Crystal & Symmetry & System & Method & Result & measured \\
\hline
Nb & Fd-3m & - & r2SCAN & DOS within ~0.2 eV of EF 0.959 states/eV per atom; Hill-averaged shear modulus GH 48.63 GPa; aggregate Young's modulus Y (VRH) 133.7 GPa; single-crystal elastic constant C11 251.0 GPa; single-crystal elastic constant C12 141.7 GPa; single-crystal elastic constant C44 44.97 GPa & Nb (Im-3m): shear modulus 37.3 GPa (293 K), Young's modulus 103 GPa \\
Cu3Se2 & R32 & +3.6% biaxial strain in the (0001) plane, other dimensions held & HSE12s & DOS within ~0.2 eV of EF 0.608 states/eV per atom & - \\